Computed values

| crystal | symmetry | system | theory | remark | result |
|---|---|---|---|---|---|
| N diffusion into the stepped Rh(211) surface | - | N coverage 1.4 atoms/nm², from the most stable surface site to the most stable subsurface site up to 2.15 Å deep | rev-vdW-DF2 + harmonic transition-state theory | this method missed its lab check | log₁₀ k (T = 200 °C, k in s⁻¹) -3.6; log₁₀ k (T = 300 °C, k in s⁻¹) -0.7; log₁₀ k (T = 400 °C, k in s⁻¹) 1.3 |
| 4H-SiC | P63mc | Cl on C's site next to vanadium (V, which isn't a vacancy) on Si's site, 4H polytype, charge +2, spin 1, on the quasi-cubic site of C and the quasi-cubic site of Si, about C3v symmetry, nucleus: Si with 4 C at 1.89 to 1.96 Å, 4.37 Å from the atom with the most spin | DD-PBE0 on HSE06 geometries | - | atomic spin population (Voronoi partitioning) -0.003 electrons |
| α-cristobalite SiO2(101) surface with 4.9 single silanol groups per nm² | - | Si atom (in C4H12NO3Si; bonded to H, O and N, and to O of the surface) of the adsorbed product of the step O-SiH2(NHtBu)* + O3 → O-SiH(NHtBu)(OOOH)* (earlier: SiH2(NHtBu)2 binds at O-H and loses NHtBu as tBuNH2), adsorbed at a surface density of 0.61 × 10¹⁴ per cm² | r2SCAN on r2SCAN+rVV10 geometries | the product may have lower forms | net Bader charge of the silicon atom in the ground state 3.02 e; Bader charge on Si in the core-hole state, including the charge of the hole 2.90 e; number of electrons gained by the adsorbate on core-hole formation from Bader analysis, which overestimates the charge transfer 0.23 |
| orthorhombic antipolar HfO2 (space group No. 61, Pbca) containing lanthanum on 9.38% and phosphorus on 9.38% of its cation sites | - | no applied stress, one SQS realization with cell contents Hf26La3P3O64 | GGA-PBEsol | not checked against measurements | short lattice constant of the pseudocubic cell 5.034 angstrom; intermediate axis length of the pseudocubic unit cell 5.068 angstrom; long-axis lattice parameter of the pseudocubic cell 5.304 angstrom |
| reaction Ni(tmeda)(CH3)Cl* → Ni(tmeda)Cl* + CH3* on Al-terminated Ni2Al3(10-11) | - | tmeda: tetramethylethylenediamine | harmonic transition-state theory on rev-vdW-DF2 | this method missed its lab check on barriers; a bond is so stretched that an adsorbate may be little more than its pieces | log10 of the forward rate constant in s⁻¹ at 200 °C 9.8; log10 of the forward rate constant in s⁻¹ at 300 °C 10.3; log10 of the forward rate constant in s⁻¹ at 400 °C 10.7 |
| Zn/Ge co-substituted wurtzite GaN with cation-site fractions of 4.17% Zn and 4.17% Ge | - | 0 GPa, one Ga44Zn2Ge2N48 quasirandom supercell, lowest of the unconstrained ferroelectric switching paths found, 48 formula units | r2SCAN+rVV10 | - | cell volume per cation at the saddle point 23.18 Å3; saddle-point c/a ratio 1.647; calculated band gap (at the transition state) 2.02 eV |
| clean Si(001)-2×1 | - | band of the bend of CH bonded to three Si (mixed with the scissor of AsH2 bonded to Si; 3 modes per cell) at the reacting site after the step AsH3(g) → AsH2* + H* (at the two atoms of one dimer (bare Si and bare C)), 2.4 nm² cell | rev-vdW-DF2 | not checked against measurements; the product may have lower forms | surface-normal component of the infrared intensity per cell 2.0 km/mol |
| N diffusion along the coincidence interface of Ru(0001) with Ta-terminated WC-type TaN(0001) | - | matched at 16:13 surface cells, rotated by 13.9°, TaN strained by 2.2% and 2.2% | GGA-PBEsol | the same calculation in r2SCAN missed its lab check; an idealized interface | Em(N_i) along [2-1-10] 2.56 eV; Em(N_i) along [01-10] 2.56 eV |
| amorphous indium gallium zinc oxide with an atomic ratio of In:Ga:Zn = 1:3:6 | - | O atom (bonded to 2 Ga and 1 Zn; 3.56 Å from the defect) at an O vacancy (charge +2; the missing O was bonded to 1 Ga and 3 Zn; nearest metals Ga at 2.0 Å, Zn at 2.1 Å, Zn at 2.7 Å, Zn at 2.8 Å and Ga at 3.4 Å) | r²SCAN | not checked against measurements; a learned potential made the glass; without the cell's charged background, about 0.2 eV higher per unit of positive charge; with the core hole its sign may differ | ΔEB(O 1s, initial state) with respect to the pristine-film O average -0.09 eV; defect-induced initial-state shift in the O 1s binding energy of the same atom -0.08 eV |
| reaction Ni(cyclo[C(CHCH3)CHCHCHCH])* → Ni* + cyclo[C(CHCH3)CHCHCHCH]* on Ni/Si-terminated NiSi(010) (axes b < a < c) | - | - | harmonic transition-state theory on RPBE//rev-vdW-DF2 | the barrier may be far too high, as the path may not begin at the reactant's lowest pose; the path may not begin at the reactant's pose | log10 of the reverse rate constant in s⁻¹ at 300 °C, per site at unit coverages 2.6 |
| aqueous conversion of [Ce(C2O4)(H2O)7]⁺ (capped square antiprismatic, doublet, ligand bound by 2 carboxyl O) to [Ce(C2O4)(H2O)6]⁺ (dodecahedral, doublet, ligand bound by 2 carboxyl O) | - | balanced by liquid water; ligand, in any protonation state: oxalate | LC-ωPBE-D3(BJ)/SMD//B3LYP-D4 with no outer waters | not checked against measurements | Gibbs energy change under standard-state conditions at 25 °C -8.1 kJ/mol |
| bare Al(111) | - | ordered monolayer of the carboxylic acid C3H6O2 (R-COOH → RCOO* + ½ H2, R = ethyl), 3.63 molecules per nm², 1 per cell | r2SCAN+rVV10 on rev-vdW-DF2 geometries | not checked against measurements | φ (uncoated substrate) 4.17 eV |